Calculated properties

Formula  Space group  System  Functional  Calculated VBM–CBM gap [eV]
N3SO2F  Cc  at 0.5 GPa  HSE06+D3(BJ)  6.28